Calculated properties

[HSE06-D3(BJ)//r²SCAN+rVV10] dried amorphous SiO2, with strained, exposed Si and 1.4 free OH per nm², reaction HfCp(NMe2)3 → Hf(C5H5)(NMe2)2* + NMe2* (opening one of the surface's Si-O bonds; HfCp(NMe2)3 = (cyclopentadienyl)tris(dimethylamido)hafnium), 1.45 nm² cell (remark: r2SCAN+rVV10 missed its lab check on barriers; a lower path may exist; an unconfirmed saddle; one patch of a glass that a learned potential made; the adsorbed molecule has a nearly broken bond; the slab has a lower form): activation barrier (from the adsorbed state) = 1.25 eV